DFT results

RbAg2RhF6 (space group R-3), +1.6% biaxial strain in the (11-20) plane, other dimensions held by HSE06 hybrid DFT -> calculated energy band gap 3.6 eV